DFT results

According to r2SCANh, Ra2Ba2O(O2)3 (space group Pmma) has an average volume per atom of 18.9 Å³ per atom.
At the r2SCAN+rVV10 level, Ge2Sb2Te3 (space group R-3m) shows an average volume per atom of 28.2 Å³ per atom.